First-principles data

[r2SCAN+rVV10] Bi3AsTe3S3 [R3m]: magnetic moment per atom = 0.00 μB per atom
[DFT-r2SCAN] BaLaCuSe3 [Pnma]: magnetic moment per atom = 0.00 μB per atom
[DFT-PBEsol] Zr6Pd7Al16 [Fm-3m]: magnetic moment per atom = 0.00 μB per atom
[DFT-r2SCAN] LaSi [Cmcm]: magnetic moment per atom = 0.00 μB per atom
[r2SCAN+rVV10] Ba2GeTe2S2 [P21/m]: magnetic moment per atom = 0.00 μB per atom
[DFT-HSE06] Tm2CuGe2O8 [Cm] (remark: 4f moments left out): magnetic moment per atom = 0.00 μB per atom
[r2SCAN+rVV10] Zr8ON2 [C2/m]: magnetic moment per atom = 0.00 μB per atom
[r2SCAN+rVV10] Sc5AsSe4 [Immm]: magnetic moment per atom = 0.00 μB per atom